DFT results

We ran PBEsol on v_Te^0 (next to 6 Ga) in a sheet of GeGa2Te4 (28-atom cell) (remark: doubtful) and found that its work function is 4.73 eV. We ran SevenNet-0 (machine-learned potential) on orthorhombic Ru4CoNiAl6 [Cmmm] and found that its bulk modulus is 169 GPa. When the (001) surface plane of cubic iron [Im-3m] (13.8 Å film) is calculated with MACE-MPA-0 (machine-learned potential), the surface energy is 2.50 J/m². In the lab, Fe (bcc, Im-3m) shows a mean surface energy of 2.1 J/m². When v_S^0 (site 3 of 4) in 6R-tantalum disulfide (24-atom cell, S-rich) is calculated with r2SCAN (remark: doubtful: it includes the strain energy of another functional's geometry), the formation energy is 3.25 eV. When cubic Mg2AgLa [Fm-3m] is calculated with PBE, the volume is 24.1 Å³ per atom. When the (010) surface plane of sinoite (disilicon dinitride oxide) (5.5 Å film) is calculated with HSE06@PBE, the theoretical smallest direct gap is 4.246 eV. When Sb substituting for Sn in SnSi2Ge3 [P3m1] (1 in 4) is calculated with PBEsol, the lattice constant a is 4.061 Å, the lattice constant c is 9.968 Å, the mean distance from the doped site to its 4 nearest neighbours is 2.633 Å and the change in volume per atom is 0.308 %. When Sc2AlInN4 [Pmmm] is calculated with r2SCAN, the bulk modulus is 213 GPa. We ran PBE on the (10-10) surface of CoNiTe4 [P-3m1] (6.6 Å film) and found that its work function is 4.94 eV. When the (010) surface plane of orthorhombic Ga3Sb2P [Imm2] (18.7 Å film) is calculated with r2SCAN+D3(BJ), the electron affinity is 4.17 eV. When the (110) surface of Co [Fm-3m] (11.0 Å film) is calculated with PBE, the theoretical band gap is 0.00 eV. Measurements on bulk Co (A1, Fm-3m) find a band gap of 0 eV (metallic, no gap). When monoclinic ordered K2NaAlAs0.5P1.5 [Cm] is calculated with PBEsol (remark: doubtful), the hole mass (harmonic mean over directions) is 2.622 m_e. When v_S^0 (next to 2 Ge and 1 Sn) in a sheet of Sn2GeS2Se4 (27-atom cell) is calculated with PBEsol, the height between the outermost atoms is 3.558 Å, the mean outward shift of the defect site's first shell of neighbours is 0.207 Å and the largest shift of a host atom is 0.400 Å. We ran r2SCAN+SOC on the (110) surface plane of α-thorium disilicide (5.8 Å film) (remark: doubtful: it includes the strain energy of another functional's geometry) and found that its surface energy is 0.99 J/m². When the (110) surface of Zn2SiO4 [I-42d] (9.9 Å film) is calculated with PBEsol, the theoretical smallest direct gap is 2.270 eV. Experimentally, bulk Zn2SiO4 (willemite, R-3) has a band gap of 5.4 eV. When cubic Cu4ZrPd3 [Im-3m] is calculated with PBE (remark: doubtful: it includes the strain energy of another functional's geometry), the energy of mixing from CuZr and CuPd in the Pm-3m structure is -45.30 meV/atom. We ran PBEsol on the (11-20) surface plane of rhombohedral Hf2PtNiSn2 [R3m] (8.7 Å film) and found that its work function is 4.35 eV. When an ultrathin sheet of monoclinic ordered In0.75Ga0.25Se0.75S0.25 [Pm] (3 layers) is calculated with PBE+D3(BJ), the mean distance to the nearest neighbour is 2.542 Å, the height between the outermost atoms is 21.71 Å and the mean spacing of the layers is 8.158 Å. We ran r2SCAN on v_Sr^0 in rock salt strontium telluride [Fm-3m] (32-atom cell) (remark: doubtful: the moment doesn't fit the electron count, so bands are partly filled on this k-mesh) and found that its net spin moment of the cell is 1.236 μB and its largest spin moment on one atom is 0.092 μB. When an ultrathin sheet of rhombohedral SnHfO3 [R-3] (1 layer) is calculated with r2SCAN+rVV10, the mean distance to the nearest neighbour is 2.088 Å, the height between the outermost atoms is 4.417 Å and the lattice constant a is 5.357 Å. When v_Ge^0 (site 1 of 3) in rhombohedral SnSi3CGe3 [R3m] (32-atom cell) is calculated with r2SCAN, the density of states within about 0.4 eV of the Fermi level is 0.174 states/eV per atom. We ran PBEsol on hexagonal ordered W0.25Mo0.75C [P-6m2] and found that its density of states within about 0.4 eV of the Fermi level is 0.205 states/eV per atom. When the (11-20) surface of SrGaAl2As [P3m1] (8.5 Å film) is calculated with r2SCAN, the ionization potential is 3.51 eV. We ran r2SCAN on As substituting for C in zinc-blende TiC [F-43m] (1 in 16) (remark: doubtful) and found that its net spin moment of the cell is 0.464 μB and its largest spin moment on one atom is 0.032 μB.